First-principles data

We ran r2SCAN meta-GGA on ordered Ge$_{0.5}$Si$_{0.5}$TiSb [P$\bar{4}$m2, no. 115] and found that its c-axis resistivity–mean free path product is 44.94 10⁻¹⁶ Ω m².
When TlGeSbI6 [P312] is calculated with DFT (PBEsol), the electron effective mass is 0.37 mₑ.
When LaAlO$_{3}$ (LAO) [Imma, no. 74] is calculated with r2SCAN meta-GGA, the highest zone-center phonon frequency of the computed cell is 767.2 cm^-1.
We ran optB86b-vdW on K2AuBr2Cl2 [Cmmm] (-1.5% biaxial strain in the (001) plane) and found that its volume is 29.8 Å3/atom.
We ran EV93 on Rh$_{3}$P$_{3}$I$_{4}$Cl$_{2}$ [Cm, no. 8] and found that its electron effective mass is 0.41 mₑ.
We ran HSE06 hybrid DFT on LaMn$_{2}$Sb$_{2}$ [P$\bar{3}$m1, no. 164] and found that its ΔE$_{f}$ is -0.73 eV atom⁻¹.
When YScCuAg [F$\bar{4}$3m, no. 216] is calculated with vdW-DF3-opt1, the volume is 19.9 Å3/atom.
We ran r2SCAN+D3(BJ) on InGaO2 [P3m1] (remark: without LO-TO splitting) and found that its maximum zone-center phonon frequency (no LO-TO splitting) is 501 cm^-1.
We ran SevenNet-0 (machine-learned potential) on ScCo$_{3}$Al$_{2}$ [P4/mmm, no. 123] and found that its volume is 12.9 Å3/atom.
We ran HSE06 hybrid DFT on chalcopyrite silver indium telluride (under 0.5 GPa) and found that its lowest optical phonon frequency at Γ (imaginary shown as negative) is 31.01 cm^-1.
We ran DFT (PBEsol) on Ti$_{4}$AuSnC$_{2}$ [P$\bar{6}$m2, no. 187] and found that its ΔE$_{f}$ is -0.77 eV atom⁻¹.
We ran r2SCAN meta-GGA on YAg$_{2}$Si$_{2}$ [I4/mmm, no. 139] (remark: without LO-TO splitting) and found that its maximum zone-center phonon frequency (no LO-TO splitting) is 487 cm^-1.
When L12 Pt$_{3}$In (+3.6% strain applied along the [001] axis) is calculated with DFT-LDA, the calculated electronic band gap is 0.00 eV. Experiment gives unstrained Pt3In (Cu3Au type, Pm-3m) a band gap of 0 eV (a metal, no gap).
We ran DFT-LDA on WPtS$_{2}$Se$_{2}$ [C2/m, no. 12] and found that its calculated electronic band gap is 0.00 eV.
When Zr3ScAu4 [I4mm] is calculated with HSE06 hybrid DFT, the volume is 19.8 Å3/atom.
We ran r2SCAN meta-GGA on ordered Pd$_{4}$AuAl$_{0.5}$In$_{0.5}$ [P$\bar{1}$, no. 2] and found that its mean density of states in a window of roughly ±0.4 eV centred on E$_{F}$ is 0.528 states/eV per atom, its highest zone-center phonon frequency of the computed cell is 211.6 cm^-1 and its mixing energy relative to Pd$_{4}$AuIn and Pd$_{4}$AuAl in the C2/m structure is 4.566 meV per atom.